With PBE0-D3(BJ)//ωB97X-D3(BJ), we obtain for the gas-phase dissociation InMe3(OH2) → InMe2(OH2) + CH3 (remark: not checked against measurements) a dissociation energy at 0 K of 2.69 eV.
Calculations on the gas-phase dissociation MoBr(CO) → Mo(CO) + Br with CCSD(T)//ωB97X-D3(BJ) (remark: not checked against measurements) yield a dissociation energy at 0 K of 4.23 eV.
Calculations on the gas-phase bond fission of HfOF yielding HfO + F with CCSD(T)//ωB97X-D3(BJ) (remark: not checked against measurements) yield a dissociation energy at 0 K of 5.70 eV.
With PBE0-D3(BJ)//ωB97X-D3(BJ), we obtain for the gas-phase bond fission of TiFCl2 yielding TiFCl + Cl (remark: not checked against measurements) a dissociation energy at 0 K of 4.65 eV.
Calculations on the gas-phase dissociation BMeCl2 → BCl2 + CH3 with r2SCAN-D4//ωB97X-D3(BJ) (remark: not checked against measurements) yield a dissociation energy at 0 K of 4.17 eV.
Calculations on the gas-phase bond fission of AsF4 yielding AsF3 + F with ωB97M-V//ωB97X-D3(BJ) (remark: not checked against measurements) yield a dissociation energy at 0 K of 1.43 eV.
Calculations on the gas-phase dissociation SnMe3(dmae) → SnMe2(dmae) + CH3 (dmae: 2-dimethylaminoethoxo) with PBE0-D3(BJ)//ωB97X-D3(BJ) (remark: not checked against measurements) yield a dissociation energy at 0 K of 2.68 eV.
With CCSD(T)//ωB97X-D3(BJ), we obtain for the gas-phase dissociation SiMe2(NCO) → SiMe(NCO) + CH3 (remark: not checked against measurements) a dissociation energy at 0 K of 2.37 eV.
With r2SCAN-D4//ωB97X-D3(BJ), we obtain for the gas-phase dissociation GaH(OiPr) → Ga(OiPr) + H (remark: not checked against measurements) a dissociation energy at 0 K of 1.20 eV.
Calculations on the gas-phase dissociation FeCpH(CO)2 → FeH(CO)2 + Cp with B2GP-PLYP-D3(BJ)//ωB97X-D3(BJ) (remark: not checked against measurements; the double hybrid and the other functionals disagree; a ground state's spin is unsure; spin-contaminated) yield a dissociation energy at 0 K of 5.44 eV.
Calculations on the gas-phase bond fission of TiHF3 yielding TiHF2 + F with B2GP-PLYP-D3(BJ)//ωB97X-D3(BJ) (remark: not checked against measurements) yield a dissociation energy at 0 K of 5.94 eV.
Calculations on the gas-phase dissociation GaMe2F → GaMeF + CH3 with B2GP-PLYP-D3(BJ)//ωB97X-D3(BJ) (remark: not checked against measurements) yield a dissociation energy at 0 K of 3.16 eV.
Calculations on the gas-phase dissociation nPrOH → CH3CH2CHOH + H (parent molecule: 1-propanol) with B2GP-PLYP-D3(BJ)//ωB97X-D3(BJ) (remark: not checked against measurements) yield a dissociation energy at 0 K of 3.93 eV.
With ωB97M-V//ωB97X-D3(BJ), we obtain for the gas-phase bond fission of HfHF3 yielding HfF3 + H (remark: not checked against measurements) a dissociation energy at 0 K of 3.45 eV.
With ωB97M-V//ωB97X-D3(BJ), we obtain for the gas-phase dissociation pyrimidine → C4H3N2 (SMILES [c]1cncnc1) + H (remark: not checked against measurements) a dissociation energy at 0 K of 4.93 eV.
With CCSD(T)//ωB97X-D3(BJ), we obtain for the gas-phase dissociation EtNH2 → CH2NH2 + CH3 (parent molecule: ethylamine) (remark: not checked against measurements) a dissociation energy at 0 K of 3.48 eV.
Calculations on the gas-phase dissociation Ni(OH)(Me-amd) → Ni(OH) + Me-amd (Me-amd: N,N'-dimethylacetamidinato) with B2GP-PLYP-D3(BJ)//ωB97X-D3(BJ) (remark: not checked against measurements; spin-contaminated; an electronic state is unsure) yield a dissociation energy at 0 K of 4.20 eV.
Calculations on SiH3(NiPr2)(g) dissociating to SiH3(g) and NiPr2(g) with B2GP-PLYP-D3(BJ)//ωB97X-D3(BJ) (remark: not checked against measurements) yield a dissociation energy at 0 K of 3.73 eV.
Calculations on the gas-phase dissociation MoO2Cl2(NMe3) → MoO2Cl(NMe3) + Cl with PBE0-D3(BJ)//ωB97X-D3(BJ) (remark: not checked against measurements) yield a dissociation energy at 0 K of 3.28 eV.
With B2GP-PLYP-D3(BJ)//ωB97X-D3(BJ), we obtain for the gas-phase dissociation TiCpBr → TiBr + Cp (remark: not checked against measurements) a dissociation energy at 0 K of 4.74 eV.
With CCSD(T)//ωB97X-D3(BJ), we obtain for the gas-phase bond fission of SiF(NH3) yielding Si(NH3) + F (remark: not checked against measurements) a dissociation energy at 0 K of 5.85 eV.
Calculations on the gas-phase bond fission of BCl2Br yielding BCl2 + Br with r2SCAN-D4//ωB97X-D3(BJ) (remark: not checked against measurements) yield a dissociation energy at 0 K of 4.17 eV.
Calculations on GaCl3(NH3)(g) dissociating to GaCl3(g) and NH3(g) with PBE0-D3(BJ)//ωB97X-D3(BJ) (remark: not checked against measurements) yield a dissociation energy at 0 K of 1.31 eV.
With PBE0-D3(BJ)//ωB97X-D3(BJ), we obtain for the gas-phase dissociation Mo(NtBu)2Br2 → Mo(NtBu)2Br + Br (remark: not checked against measurements) a dissociation energy at 0 K of 3.65 eV.
With B2GP-PLYP-D3(BJ)//ωB97X-D3(BJ), we obtain for the gas-phase dissociation GaH2(OiPr) → GaH(OiPr) + H (remark: not checked against measurements) a dissociation energy at 0 K of 3.31 eV.
Calculations on the gas-phase dissociation GaMe(PH3) → GaMe + PH3 with B2GP-PLYP-D3(BJ)//ωB97X-D3(BJ) (remark: not checked against measurements) yield a dissociation energy at 0 K of 0.15 eV.
With ωB97M-V//ωB97X-D3(BJ), we obtain for the gas-phase bond fission of Si(GeH3)F3 yielding Si(GeH3)F2 + F (remark: not checked against measurements) a dissociation energy at 0 K of 6.80 eV.
With ωB97M-V//ωB97X-D3(BJ), we obtain for AsH2(OH)(g) dissociating to AsH2(g) and OH(g) (remark: not checked against measurements) a dissociation energy at 0 K of 3.24 eV.
With CCSD(T)//ωB97X-D3(BJ), we obtain for the gas-phase dissociation PH(SiH3) → P(SiH3) + H (remark: not checked against measurements) a dissociation energy at 0 K of 3.22 eV.
With PBE0-D3(BJ)//ωB97X-D3(BJ), we obtain for the gas-phase dissociation Fe(CO)3(NMe3) → Fe(CO)2(NMe3) + CO (remark: not checked against measurements) a dissociation energy at 0 K of 1.60 eV.
With CCSD(T)//ωB97X-D3(BJ), we obtain for the gas-phase dissociation SiMe(NCO) → Si(NCO) + CH3 (remark: not checked against measurements) a dissociation energy at 0 K of 3.12 eV.
With B2GP-PLYP-D3(BJ)//ωB97X-D3(BJ), we obtain for the gas-phase dissociation TeI2 → TeI + I (remark: not checked against measurements) a dissociation energy at 0 K of 1.52 eV.